| Formula | Space group | Case | Theory | Result |
|---|---|---|---|---|
| Ti5VO10 | Amm2 | - | DFT-r2SCAN | density of states N(E) averaged over approximately E_F ± 0.4 eV 0.413 states/eV per atom; spin polarization near the Fermi level 91.31 %; largest local magnetic moment (spin contribution) 1.768 μ_B |
| Ga2AlAs3 | Imm2 | - | DFT-PBEsol | d_max from As to its first coordination shell 2.459 Å |
| SnSi5C6 | P3m1 | - | PET-OMat-S (machine-learned potential) | C44 138.5 GPa |
| Pb4GeSeTe4 | R3m | -1.6% biaxial strain in the (0001) plane | MACE-MPA-0 (machine-learned potential) | volume per atom 32.4 Å^3/atom |
| Sn3As4 | P6_3/m | - | DFT-PBEsol | density of states N(E) averaged over approximately E_F ± 0.4 eV 0.299 states/eV per atom; C11 41.81 GPa; C12 24.02 GPa; C13 19.95 GPa; C33 60.24 GPa; C44 -6.71 GPa |
| NbWMo2S8 | P-6m2 | at 1 GPa | PBE+D3(BJ) | cell parameter a 3.177 Å; unit cell dimension c 23.72 Å; calculated density 5.809 g/cm3; mean nearest-neighbor separation 2.413 Å; shortest W–neighbor distance in the first coordination shell 2.410 Å; d_max from W to its first coordination shell 2.410 Å |
| Ti4C3N | R-3m | +1.5% biaxial strain in the (0001) plane | DFT-PBEsol | volume per atom 10.0 Å^3/atom |
| Ni3Ag3Sn2 | Pmm2 | +1.6% uniaxial strain along [001] | DFT-PBE | d_max from Ni to its first coordination shell 3.310 Å; strain averaged over the two transverse directions -0.525 % |